compound	symmetry	case	theory	net spin moment [μB/atom]
C2 Ni1 O6 Tl2	R-3	-	PBE+U	0.18
Ba2FeNbO6	Amm2	-	PBEsol	0.43
ordered NaMnP0.25As0.75	P4mm	(100) biaxial strain, ε = -0.8%	PBEsol	0.00
Hf1 Ir1 Mo2 O8	C2/m	-	PBE	0.24
V2WMoS8	P3m1	-	PBE+D3(BJ)	0.13
Hf1 O6 Ru1 Sr2	I4/m	(001) biaxial strain, ε = +1%	r2SCAN	0.20
C1 Fe1 O2 Pb1	P4/mmm	-	vdW-DF-C09	0.32
Nb1 O4 Ru1	Cmmm	-	PBE	0.16
Co7 Mo3 Nb2 W1	R3m	-	PBE	0.14
MnPS3	-	sheet	LDA	0.39
Al2 Mn1 Te4	I-42m	+5.4% shear, axes [001] and [100]	HSEsol	0.00
YMoSe3	P3m1	+3.6% biaxial strain in the (0001) plane	r2SCAN	0.46
Al3 As3 Mn6 Ti1	P-6m2	-	PBEsol	0.89
D03 Fe3Ga	Fm-3m	with the lattice vectors of Fe3Al	PBE	1.52
Cr1 N2 Zr1	R-3m	-	WC	0.50
Co3 Li4 Mn1 O8	R-3m	(0001) in-plane biaxial strain of -3%, no out-of-plane cell relaxation	HSE06	0.12